Compound	Space group	Method	Remark	Formation energy per atom [eV atom⁻¹]
antiperovskite Co3ZnN	-	DFT-PBE	-	-0.1
tetragonal double perovskite Sr2CdWO6	I4/m	DFT (LDA)	doubtful: it includes the strain energy of another functional's geometry	-2.8
trigonal I1 K1 Pt1 S6	P-31c	DFT-PBEsol	-	0.0
orthorhombic Fe1 Mn1 Ni2	Cmmm	PET-OMat-S (machine-learned potential)	-	0.0